| formula | space group | system | theory | remark | result |
|---|---|---|---|---|---|
| the product complex of the gas-phase protolysis Zr(N(CH3)2)4 + CH3OH → Zr(N(CH3)2)3(CH3O) + HN(CH3)2 | - | singlet | ωB97X-D3(BJ) | - | Zr–N distance (bond broken in the reaction) 2.51 angstrom; Zr-N Mayer bond order (bond broken by the reaction) 0.26; H–O distance (bond broken in the reaction) 2.82 angstrom; H-O Mayer bond order (bond broken by the reaction) 0.00; Zr–O distance (bond formed in the reaction) 1.99 angstrom; bond order (Mayer) of the Zr–O bond formed on going from reactants to products 0.87 |
| h-BN | P63/mmc | Be on B's site next to Si on B's site, at the measured lattice, charge -1, spin 1/2, about C1 symmetry, nucleus: N with 2 B at 1.41 to 1.44 Å and 1 Si at 1.70 Å, 1.7 Å from the atom with the most spin | HSE06 hybrid DFT | this charge is never the stable one | smallest-magnitude principal value of the ¹⁴N hyperfine tensor 16.3 MHz; ¹⁴N HFC principal value Aii (second largest in magnitude) 16.5 MHz; largest-magnitude principal component of the nitrogen-14 hyperfine interaction 25.2 MHz; core polarisation term of the ¹⁴N isotropic HFCC -2.35 MHz |
| (100) surface of LiF | - | ligand transfer F* + In(CH3)3 → CH3* + InF(CH3)2, which hands CH3 to a top Li atom (originally bonded to 5 F), lateral cell area of 1.18 nm² | rev-vdW-DF2//r2SCAN+rVV10 | r2SCAN+rVV10 missed its lab check on barriers; a higher saddle may lie on the way; no saddle was found; the ligand ends on another atom | Ea,overall (largest rise from any state to a later one, incl. desorption) 2.80 eV |
| non-crystalline In-Zn oxide of metal composition In:Zn = 2:1 | - | O atom (bonded to 2 In and 2 Zn; 3.39 Å from the defect) at two interstitial H from a split H2 (charge 0; as one H on metal and a hydroxyl; the metals nearest to either H are Zn at 1.6 Å, Zn at 2.4 Å, In at 2.5 Å, Zn at 2.6 Å and In at 2.7 Å) | LAK on r2SCAN geometries | such values missed their lab check; a learned potential made the glass | ¹⁷O quadrupolar coupling constant C_Q -1.79 MHz |
| hydroxylated (0001) surface of α-Al2O3 at a bridging OH coverage of 15.3 nm⁻² | - | band of the bend of CH bonded to two C (the 5th highest in wavenumber of 9 such; 2 modes per cell) at the reacting site after the step O-H* + SiPh(OMe)3 → O-SiPh(OMe)2* + MeOH, lateral cell size 1.4 nm² | r2SCAN+rVV10 | such values missed their lab check in r2SCAN+rVV10; the product may have lower forms | harmonic vibrational frequency (intensity-weighted average) 1002 cm^-1; harmonic frequency of the deuterated isotopologue (D replacing H) 828 cm^-1 |
| lone Ni adatom on stepped Hf(0001) at the B step (triangular microfacet) | - | - | r2SCAN+rVV10 | this method missed its lab check on barriers; the program warned about an electronic state; the slab's magnetism may be an artefact | terrace hopping barrier, upper terrace 0.174 eV; ES barrier for descent by hopping, E_saddle(step) − E_saddle(terrace) 1.120 eV; Schwoebel barrier for exchange at the step edge (descent saddle less terrace saddle) 0.286 eV |
| HfZrO4 | Pc | Al on Hf's site next to F on O's site, polar orthorhombic phase, Hf and Zr in alternate (001) planes, charge +1, spin 1/2, on the O site with 2 Hf and 1 Zr at a mean 2.11 Å, about C1 symmetry, nucleus: Zr with 7 O at 2.02 to 2.43 Å, 2.43 Å from the atom with the most spin | PBEsol on HSE06 geometries | a lower, rearranged state exists | e²qQ/h (⁹¹Zr) -46.0 MHz; local spin population from Voronoi analysis -0.008 electrons |
| A-type La2O3 | - | Al dopant on a La site complexed with an Al dopant on a La site (Al_La–Al_La), charge 0, Ci but nearly C2h symmetry, local vibrational mode: the highest of 7 | RPBE at r2SCAN's lattice | its lab check passed, but had no case like this | harm. freq. 707 cm^-1 |